Al$_{2}$PAs(11$\bar{2}$0) slab in P3m1, film thickness 5.9 Å | DFT-PBE | ionization energy: 5.56 eV
In$_{2}$SSe, two-dimensional structure | DFT-PBE (remark: doubtful) | ionization energy: 6.23 eV